Calculated properties

ThB$_{12}$ (space group Fm$\bar{3}$m, no. 225) by r²SCAN -> E$_{form}$ -0.26 eV per atom